Simulation summary

an extra Cd atom in organosilicate glass (SiCOH) with CH2 as a quarter of its bridges, charge +1, mean over cells' lowest sites
functional: DFT (r2SCAN)
remark: this method missed its lab check; the glass is a bond-switching model
distance from Cd to its nearest atom: 2.47 Å

Cd dissolved interstitially in amorphous silicon nitride SiN:H with 20% H, charge +1, mean over cells' lowest sites
functional: DFT (r2SCAN)
remark: this method missed its lab check; the glass is a bond-switching model; the guest binds to a flaw of the glass in some cells
distance from Cd to its nearest atom: 2.23 Å